Calculated properties

CoNiAl4 in P4/nmm was studied in GGA-PBE, where its D(E) averaged from about 0.4 eV below to about 0.4 eV above EF equals 0.557 states/eV per atom.

Within LDA, Al5Cu2Ag5 in P3m1 (in the unit cell of Ag5Cu2In5) (remark: doubtful: a control may not isolate what it is meant to, or may not be quite as described) is found to have a D(E) averaged from about 0.4 eV below to about 0.4 eV above EF of 0.363 states/eV per atom.

AlGaBiInSb4 in Aem2 (-3% (100) biaxial strain) was studied in MS2, where its D(E) averaged from about 0.4 eV below to about 0.4 eV above EF equals 0.268 states/eV per atom.

Within r²SCAN, V3Mn3YGe6 in P6mm is found to have a D(E) averaged from about 0.4 eV below to about 0.4 eV above EF of 0.507 states/eV per atom, a spin polarization around the Fermi energy of -13.01 % and a maximum local spin moment of 2.667 Bohr magnetons.

Pt8GeSi3 in P2/m ((001) biaxial strain, ε∥ = +1%, ε⊥ = 0) was studied in LDA, where its D(E) averaged from about 0.4 eV below to about 0.4 eV above EF equals 0.273 states/eV per atom.

Fe3LaBa2O9 in P-3m1 was studied in LDA, where its D(E) averaged from about 0.4 eV below to about 0.4 eV above EF equals 0.340 states/eV per atom, its spin polarization around the Fermi energy equals -48.77 % and its maximum local spin moment equals 2.588 Bohr magnetons.

Ba3SrZr2Nb2O12 in I4mm (-0.5% uniaxial strain along [001]) was studied in GGA-PBEsol, where its D(E) averaged from about 0.4 eV below to about 0.4 eV above EF equals 0.195 states/eV per atom, its strain energy equals 0.368 meV atom⁻¹ and its uniaxial stress (+ tensile, − compressive) equals -1.530 GPa.

Ta3AlC2 in P63/mmc (-1% biaxial strain in the (0001) plane) was studied in WC, where its D(E) averaged from about 0.4 eV below to about 0.4 eV above EF equals 0.178 states/eV per atom.

IrMo3O8 in R-3 (-1.6% (0001) biaxial strain) was studied in LDA, where its D(E) averaged from about 0.4 eV below to about 0.4 eV above EF equals 0.604 states/eV per atom, its spin polarization around the Fermi energy equals 16.67 % and its maximum local spin moment equals 0.927 Bohr magnetons.

FeSb in Cmcm (-1.6% (001) biaxial strain) was studied in LDA, where its D(E) averaged from about 0.4 eV below to about 0.4 eV above EF equals 0.844 states/eV per atom and its maximum local spin moment equals 1.650 Bohr magnetons.

PtFe5Mn2B4 in Pm was studied in LDA, where its D(E) averaged from about 0.4 eV below to about 0.4 eV above EF equals 1.022 states/eV per atom, its spin polarization around the Fermi energy equals 3.87 % and its maximum local spin moment equals 1.515 Bohr magnetons.

CdO in P4/nmm was studied in LDA (remark: doubtful), where its D(E) averaged from about 0.4 eV below to about 0.4 eV above EF equals 0.131 states/eV per atom.